## B<sub>2</sub>CrV [Amm2]
PBEsol results
DOS near E<sub>F</sub> (about ±0.2 eV): 0.550 states/eV per atom
average Fermi velocity: 3.507 10⁵ m/s

## Na2TlPO4 [I-42m]
SevenNet-l3i5 (machine-learned potential) results
bulk modulus K: 48 GPa

## Ni<sub>4</sub>Pt<sub>4</sub>Ta [I4/mmm]
PET-OMat-S (machine-learned potential) results
remark: without LO-TO splitting
top zone-centre optical mode: 211 cm⁻¹

## CN<sub>2</sub>OSe<sub>2</sub> [P2<sub>1</sub>2<sub>1</sub>2<sub>1</sub>]
r²SCAN+D3(BJ) results
cell volume per atom: 18.2 Å³/atom